Computed values

Formula	Space group	System	Functional	Work function [eV]
Zr3GeN(132)	Cmcm	-	DFT-r2SCAN	3.52
ZrGaAl2	P4/mmm	(111) surface	DFT-r2SCAN	4.34
FeIrAl2(311)	Fm-3m	-	DFT-r2SCAN	4.31
Ba3AgRu2O9(10-12)	P63/mmc	-	DFT-r2SCAN	3.95